the barium calcium hafnium oxide Ba2CaHf3O9 (Amm2, orthorhombic) was studied in MACE-MPA-0 (machine-learned potential), where its lowest q = 0 optical phonon frequency ν_opt (minus sign if imaginary) equals -122.0 cm-1.
Ca2ZrSnO6 (Pmm2) was studied in SevenNet-l3i5 (machine-learned potential), where its lowest q = 0 optical phonon frequency ν_opt (minus sign if imaginary) equals 32.85 cm-1.